At the r2SCAN meta-GGA level, Zn$_{3}$Ga$_{2}$Al in P6$_{3}$/mmc, #194 shows an unscreened Drude plasma energy of 9.86 eV, a minimum unscreened ħω_p over polarizations of 9.53 eV, a first (lowest) plasmon energy of 13.72 eV, a localised surface plasmon Q factor (−ε$_{1}$/ε$_{2}$) for 633 nm light of 4.6, a solar absorptance at zero transmittance of 7 % and a visible light transmittance of a 10 nm film of 11 %.

At the r2SCAN meta-GGA level, Hf$_{2}$C in P$\bar{3}$m1, #164 shows an unscreened Drude plasma energy of 3.99 eV, a minimum unscreened ħω_p over polarizations of 2.89 eV, a first (lowest) plasmon energy of 17.59 eV, a solar absorptance at zero transmittance of 53 %, a visible light transmittance of a 10 nm film of 46 % and a width of the photon-energy range with hyperbolic dispersion of 0.00 eV.